Computed values

Compound; Space group; Case; Method; Mean distance from P to 2 W neighbours (for the defect's P) [Å]
2H-WSe₂; P6₃/mmc, No. 194; complex formed by phosphorus incorporated on the selenium sublattice and molybdenum incorporated on the tungsten sublattice, 2H structure with measured lattice constants, Cs-symmetric defect in charge state 0; HSE06; 2.388